Computed values

[DFT-LDA] GeBi2Te4 in R-3m, #166, Mo_Bi center, 1 out of 8: total magnetic moment per cell = 3 μB, maximum local spin moment = 2.444 μB
[r2SCAN meta-GGA] Al2S2Se in I41md, #109, V_Al× center, 40-atom simulation cell: total magnetic moment per cell = 1 μB, maximum local spin moment = 0.323 μB
[DFT (PBEsol)] KH8N3 in C2221, #20, V_K× center, 48-atom simulation cell: total magnetic moment per cell = 1 μB, maximum local spin moment = 0.081 μB
[TASK] Mg2Cd3Se3Te2 in Cm, neutral Cd-on-Te antisite (next to 1 Cd and 3 Mg), 30-atom cell (remark: doubtful): total magnetic moment per cell = 0.000 μB, maximum local spin moment = 0.000 μB
[r2SCAN meta-GGA] Cs3MgH5 in I4/mcm, Sb substituting for Mg, 1 in 4: total magnetic moment per cell = 1.004 μB, maximum local spin moment = 0.176 μB
[DFT (PBEsol)] K3NaS2O8 in P-3m1, #164, V_S× center, 28-atom simulation cell: total magnetic moment per cell = 6 μB, maximum local spin moment = 1.351 μB
[DFT-LDA] In4AlP2As3 in P1, #1, V_In× center (site 2 of 4), 30-atom simulation cell (remark: doubtful: the moment doesn't fit the electron count, so bands are partly filled on this k-mesh): total magnetic moment per cell = 0.640 μB, maximum local spin moment = 0.414 μB
[MS0] SrH4N2 in Fddd, Sc substituting for Sr, 1 in 4 (remark: doubtful): total magnetic moment per cell = 0.333 μB, maximum local spin moment = 0.011 μB
[r2SCAN+D3(BJ)] AlSeI in C2/m, S substituting for I, 1 in 12 (remark: doubtful): total magnetic moment per cell = 0.332 μB, maximum local spin moment = 0.069 μB
[TASK] Ba2Mg2Sb2O in P63/mmc, #194, V_Ba× center (3-fold site), 42-atom simulation cell (remark: doubtful: the moment doesn't fit the electron count, so bands are partly filled on this k-mesh): total magnetic moment per cell = 0.903 μB, maximum local spin moment = 0.049 μB
[DFT (PBEsol)] Li6Nb2PO6 in P1, #1, pair in the middle configuration (remark: doubtful: the moment doesn't fit the electron count, so bands are partly filled on this k-mesh): total magnetic moment per cell = 0.667 μB, maximum local spin moment = 0.148 μB
[r2SCAN meta-GGA] NaLi2AcP2 in P-3m1, neutral H interstitial, 54-atom cell (remark: doubtful: the moment doesn't fit the electron count, so bands are partly filled on this k-mesh): total magnetic moment per cell = 0.750 μB, maximum local spin moment = 0.186 μB
[DFT (PBEsol)] powellite (calcium molybdate), P_O center, 1 out of 16: total magnetic moment per cell = 1 μB, maximum local spin moment = 0.309 μB
[DFT (PBEsol)] AuAlS2 in P2/c, #13, V_Al× center, 32-atom simulation cell (remark: doubtful): total magnetic moment per cell = 0.486 μB, maximum local spin moment = 0.071 μB
[DFT (PBEsol)] NaLa2TlTe4 in P2/m, #10, Cd_Tl center, 1 out of 4 (remark: doubtful): total magnetic moment per cell = 0.307 μB, maximum local spin moment = 0.090 μB
[r2SCAN+D3(BJ)] chalcopyrite CuBS2, Re_Cu center, 1 out of 8 (remark: doubtful: the moment doesn't fit the electron count, so bands are partly filled on this k-mesh): total magnetic moment per cell = 0.667 μB, maximum local spin moment = 0.327 μB